SiO2 on Si0.5Ge0.5(001) coherently strained to Si, Si dangling bond (backed by two Si and one Ge, a centre of the Pb family) near the interface, 0.9 Å into the Si0.5Ge0.5 from interface 1, total charge 0, reaction: Si-H + HF → Si-F + H2 by r2SCAN (remark: one path at one site in one model; the products have a lower arrangement; only H's modes are counted; not checked against measurements) -> ΔZPE of the forward barrier for H -0.128 eV, ΔE_ZPE‡ (forward, D) -0.090 eV, zero-point energy correction to the reverse barrier for hydrogen -0.009 eV, change in reverse barrier height due to zero-point energy, D case -0.007 eV, ZPE correction to ΔE_rxn with ordinary hydrogen (protium) -0.118 eV, ΔZPE of reaction for D -0.084 eV